First-principles data

Calculations on Heusler NiRh2Sn with DFT-HSE06 yield a density of states N(E) averaged over approximately EF ± 0.2 eV of 0.846 states/eV per atom, an electron spin polarization in an energy window around EF of -85.18 % and a max. atomic spin moment ms of 1.135 μ_B.
Calculations on a (100) slab of CaGa2PdPt (space group P4/nmm, tetragonal) (8.2 Å thick) with v2-sregTM yield a work function Φ of 3.79 eV.